At the r²SCAN level, vanadium at the Ti position in rutile titanium dioxide in P42/mnm (N↑ − N↓ equivalent to 0 μB at q = +1 and 1 μB at q = 0) (remark: depends on the cell's size; from an extrapolated curve; such barriers missed their lab check, and real ones can be far lower) shows an Eb,n (classical, CC diagram, q = +1 before capture) of 0.01 eV and a Marcus electron-capture barrier, q = +1 of 0.01 eV.
According to r²SCAN, interstitial H adjacent to W at the Hf position in HfZrO4 (HZO) in Pc (M_tot = 1 μ_B at q = +2, M_tot = 2 μ_B at q = +1, metastable state at q = +2) (remark: the pair isn't bound at some charges; the host also self-traps holes; from an extrapolated curve; such barriers missed their lab check, and real ones can be far lower) has a hole capture barrier Eb (classical, CCD, initial charge state q = +1) of 0.78 eV.
According to r²SCAN, interstitial Li adjacent to C at the O position in low quartz (silica) (M_tot = 2 μ_B at q = +1, M_tot = 1 μ_B at q = 0, metastable state at q = 0) (remark: the pair isn't bound at some charges; such barriers missed their lab check, and real ones can be far lower) has an Eb,n (classical, CC diagram, q = +1 before capture) of 1.45 eV, a Marcus electron-capture barrier, q = +1 of 1.45 eV, a hole capture barrier Eb (classical, CCD, initial charge state q = 0) of 0.41 eV and an Eb (Marcus), hole capture, q = 0 of 0.32 eV.
According to DD-r²SCAN, Cu at the Si position in zinc blende SiGe (alloy with ordered site occupancy, spin-only moment 1 μ_B at charge state -2, 0 μ_B at charge state -3) (remark: from an extrapolated curve; such barriers missed their lab check, and real ones can be far lower) has a hole capture barrier Eb (classical, CCD, initial charge state q = -3) of 2.18 eV.